First-principles data

Q: What does r2SCAN give for 1T-Sc2CCl2 (P-3m1)?
A: The bulk modulus K is 35 GPa.